DFT results

DFT-r2SCAN run on Hf2BN in Cmcm finished: colour CIELAB (L*) = 76, colour CIELAB (a*) = 5, colour CIELAB (b*) = 10, colour CIELAB (C*) = 11
DFT-r2SCAN run on Al4 Ir1 Rh1 Y2 in No. 38 finished: permittivity at 633 nm (ε1) = -3.4, permittivity at 633 nm (ε2) = 17